Pb3Sn2SeTe4 (I4mm, no. 107) | r2SCAN meta-GGA (remark: without LO-TO splitting) | top zone-centre optical mode 135 cm^-1
CsKCd2SPo2 (Cm), +2.4% biaxial strain in the (001) plane | DFT (PBEsol) (remark: without LO-TO splitting) | top zone-centre optical mode 300 cm^-1
YScCu6 (P4/mmm) | HSE06 hybrid DFT (remark: without LO-TO splitting) | top zone-centre optical mode 248 cm^-1
CrAg8 (I4/mmm, no. 139) | MACE-MPA-0 (machine-learned potential) (remark: without LO-TO splitting) | top zone-centre optical mode 156 cm^-1